| Formula | Symmetry | System | Method | Result |
|---|---|---|---|---|
| CaNi2Ge2 | I4/mmm | (105) surface, no spin | DFT (PBEsol) | work function 3.69 eV |
| Na2Mg(CO3)2 | R-3, #148 | (01-18) slab | r2SCAN meta-GGA | surface energy 0.43 J/m² |
| TiNbB2 | Amm2 | - | r2SCAN meta-GGA | calculated band gap 0.00 eV |
| RuIr2 | P-3m1, #164 | - | r2SCAN meta-GGA | density 19.24 g/cm³; energy above competing phases 21 meV/atom; cohesive energy 6.85 eV/atom; states at Fermi level 0.89 per eV per atom |